Q: What does HSE06 give for CTa$_6$ in P-31m, no. 162?
A: The density of states within about 0.2 eV of the Fermi level is 0.684 states/eV per atom.

Q: What does r²SCAN-L give for Ag in Im-3m, no. 229 (at a pressure of 2.5 GPa)?
A: The density of states within about 0.2 eV of the Fermi level is 0.279 states/eV per atom and the mean Fermi velocity is 13.99 10⁵ m/s.